First-principles data

chalcopyrite CuAlSe$_{2}$ (I$\bar{4}$2d, no. 122) was studied in r²SCAN+rVV10, where its cohesive energy equals 4.06 eV per atom. B1 YbAs was studied in r2SCAN, where its cohesive energy equals 3.87 eV per atom. Within RPA, hexagonal Laves phase TaFe$_{2}$ (geometry: r2SCAN) is found to have a cohesive energy of 5.66 eV per atom. delafossite AgInO$_{2}$ was studied in r2SCAN, where its cohesive energy equals 3.98 eV per atom. Within r²SCAN+rVV10, Cu6Sn5 (C2/c) is found to have a cohesive energy of 3.84 eV per atom. In experiments on CaSe (Fm-3m), the cohesive energy is 185 kcal/mol. Within AFQMC, NaCl-type CaSe (after r2SCAN+rVV10 structural relaxation) is found to have a cohesive energy of 4.52 eV per atom. Within RPA, scheelite-type BaMoO$_{4}$ (I4$_{1}$/a, no. 88) (geometry: r2SCAN) is found to have a cohesive energy of 5.64 eV per atom. Within r²SCAN+rVV10, half-Heusler ZrNiSn is found to have a cohesive energy of 5.56 eV per atom. Within r²SCAN+rVV10, FeCr2O4 (Fd-3m) is found to have a cohesive energy of 5.58 eV per atom. Within r²SCAN+rVV10, beta-LiAl (Fd-3m) is found to have a cohesive energy of 2.87 eV per atom. Within r2SCAN, CuAl2-type Zr$_{2}$Ni is found to have a cohesive energy of 5.63 eV per atom. Within r²SCAN+rVV10, K2NiF4-type Ba$_{2}$ZrS$_{4}$ is found to have a cohesive energy of 5.50 eV per atom. Within r²SCAN+rVV10, Heusler Pd$_{2}$ZrAl (Fm$\bar{3}$m, no. 225) is found to have a cohesive energy of 5.48 eV per atom. In the lab, YbS (Fm-3m) shows a cohesive energy of 199.4 kcal/mol, or 4.323 eV per atom (mass spectrometry). Within r2SCAN, NaCl-type YbS is found to have a cohesive energy of 4.95 eV per atom. Cs3Bi2Br9 (P-3m1) was studied in r2SCAN, where its cohesive energy equals 2.75 eV per atom. Sc5Pb3 (P63/mcm) was studied in r2SCAN, where its cohesive energy equals 4.16 eV per atom. MnWO4 (P2/c) was studied in r²SCAN+rVV10, where its cohesive energy equals 6.22 eV per atom. Within r2SCAN, Cd$_{4}$P$_{2}$I$_{3}$ (Pbca, no. 61) is found to have a cohesive energy of 2.11 eV per atom. C14 TiCr2 (P63/mmc) was studied in r2SCAN, where its cohesive energy equals 3.77 eV per atom. Within r2SCAN, witherite (BaCO$_{3}$) (Pnma, no. 62) is found to have a cohesive energy of 6.09 eV per atom. Within r2SCAN, B2 TiCo is found to have a cohesive energy of 5.11 eV per atom. In the lab, VB2 (P6/mmm) shows a cohesive energy of 6.43 eV per atom (hexagonal, atomization energy from thermochemical data at 298 K). AlB2-type VB2 (P6/mmm) was studied in r2SCAN, where its cohesive energy equals 6.44 eV per atom. In experiments on AgCl (Fm-3m), the cohesive energy is 127 kcal/mol, or 2.75 eV per atom (six-coordinate structure). B1 AgCl was studied in r²SCAN+rVV10, where its cohesive energy equals 2.91 eV per atom. Experiment gives LaB6 (Pm-3m) a cohesive energy of 6.249 eV per atom (atomisation enthalpy at 298 K, laser-induced fluorescence). LaB6 (Pm-3m) was studied in r2SCAN, where its cohesive energy equals 6.47 eV per atom.